Simulation summary

| Formula | Space group | Functional | Ordinary index no at 589 nm (E ⊥ c) | nc(589 nm) |
|---|---|---|---|---|
| HfVO4 | I41md | r2SCAN+U shifted to the HSE06 gap | 2.44 | 2.38 |
| CsNbMoO₆ | P3 | r2SCAN shifted to the HSE06 gap | 2.10 | 1.86 |